DFT results

compound	case	functional	remark	result
interstitial F in amorphous In-Ga-Zn oxide (In:Ga:Zn = 1:1:2)	at a site where it rests at charge -1 as a fluoride ion, with F bonded to Zn at 2.10 Å, In at 2.20 Å, In at 2.44 Å, Fermi level at the conduction band minimum, against ½F2	r²SCAN	a learned potential made the glass; not checked against measurements; one site in one model	E_f (q = -1) -3.37 eV
SiN:H (amorphous, H content 20 at.%, model Si44N62H26)	one Xe atom, at one cell's lowest site, centred 2.87 Å from the nearest atom of the undisturbed glass, closest contact Xe to H 2.88 Å	rev-vdW-DF2 on r2SCAN+rVV10 geometries	not checked against measurements; the glass is a bond-switching model	gas insertion energy E_ins (w.r.t. the free gas, negative for binding) -0.48 eV
SiH3I adsorbed on Ni/Si-terminated NiSi(010) (axes b < a < c)	-	optB88-vdW//rev-vdW-DF2	the same calculation in rev-vdW-DF2 missed its lab check; some starts fell apart, so it may be short-lived	Ead (negative = bound) -1.03 eV; ΔEf (vs. SiH4(g), HI(g), H2(g)) -1.70 eV
gaseous CuCp(CNMe)	name: (cyclopentadienyl)(methyl isocyanide)copper	binary-encounter-Bethe (BEB) theory on Hartree-Fock orbitals with an ωB97M-V threshold	not checked against measurements; Hartree-Fock's electronic state may differ from DFT's	maximum total electron-impact ionization cross section 19.5 Å²; electron energy at the ionization cross section maximum 84 eV
amorphous Si3N4 surface with 4.3 NH2 nm⁻² and 4.3 NH nm⁻²	tetrakis(ethylmethylamido)hafnium adsorbed on a full inhibitor layer of acetylacetone (enol) (bound by Hacac + NH2* → C5H7O2* + NH3; 3.4 per nm²), 1.16 nm² cell	transition-state theory on r2SCAN+rVV10	not checked against measurements; one patch of a glass that a learned potential made; the slab has a lower form; with estimated vibrations	log10 of the molecular desorption rate constant in s⁻¹ at 150 °C 11.6
gaseous NCO	name: the neutral radical of the isocyanato ligand	binary-encounter-Bethe (BEB) theory on Hartree-Fock orbitals with an ωB97M-V threshold	not checked against measurements	total electron-impact ionization cross section Q_ion(100 eV) 3.90 Å²; total electron-impact ionization cross section Q_ion(200 eV) 3.40 Å²; total electron-impact ionization cross section Q_ion(500 eV) 2.14 Å²; total electron-impact ionization cross section Q_ion(1000 eV) 1.34 Å²
gas-phase reaction MoOCl4 + Si(NH2)(OSiH3)3 → MoO(NHSi(OSiH3)3)Cl3 + HCl	second reactant: a molecular model of an amino group on oxide; surface modeled: silicon oxynitride	ωB97X-D3(BJ)	-	Δ‡S at 298 K and 1 bar (singlet PES, referenced to separated reactants) -214.0 J/(mol K); zero-point energy correction to the activation enthalpy from separated reactants (singlet pathway) -6.4 kJ/mol
adatom of H on the S face on free-standing monolayer MoSSe (Janus 2H)	-	dielectric-dependent range-separated hybrid r2SCAN	such values missed their lab check	ε(0/+1) − Ev 1.59 eV; Ec − ε(0/+1) 1.00 eV; defect level ε(+1/0) with respect to the vacuum level -4.74 eV; ε(-1/0) − Ev 2.33 eV; Ec − ε(-1/0) 0.26 eV; defect level ε(0/-1) with respect to the vacuum level -4.01 eV